## TiV₂C (space group Cmcm)
PBEsol results
elastic Debye temperature θD: 672.0 K

## V₂W (space group C2/m)
PBEsol results
elastic Debye temperature θD: 319.6 K

## ordered SrAg₂GaSn₀.₅Si₀.₅ (space group C2)
MACE-MPA-0 (machine-learned potential) results
elastic Debye temperature θD: 156.6 K

## ordered NaBeSb₀.₅As₀.₅ (space group P-3m1), 2 + 2 superlattice
PBEsol results
elastic Debye temperature θD: 346.3 K

## Cu₂GeSeTe₂ (space group Cmc2₁)
PBEsol results
elastic Debye temperature θD: 222.6 K

## BaPd₂Sn (space group R-3m)
AM05 results
elastic Debye temperature θD: 203.1 K

## Mo3Rh5 (space group Amm2)
PBEsol results
elastic Debye temperature θD: 502.5 K

## CrAlGa₃ (space group R-3m)
PBEsol results
elastic Debye temperature θD: 460.7 K

## NbCd₂Ag (space group P4/mmm)
PBEsol results
elastic Debye temperature θD: 243.8 K

## BaLa₂Zn₂ (space group Cmmm)
HSE06 results
elastic Debye temperature θD: 146.0 K

## AgAlTe2 (space group R-3m)
PBEsol results
elastic Debye temperature θD: 226.6 K

## MgZn₂Se₃ (space group P3m1)
PBEsol results
elastic Debye temperature θD: 255.8 K